GW (G₀W₀@HSE06) run on W₃S₂Se₂Te₂ (P3m1, No. 156), at 1 GPa finished: calculated band gap = 1.1 eV
mBEEF run on WNiP (P-62m, No. 189), -3.6% uniaxial strain along [0001], other dimensions held finished: calculated band gap = 0.0 eV
GAM run on MgCd₂ZnTe₄ (R3m, No. 160), R3m order with 30% unlike pairs finished: calculated band gap = 1.0 eV
HSE run on Pb₂TiO₄ (I4/mmm, No. 139), at 9 GPa finished: calculated band gap = 2.3 eV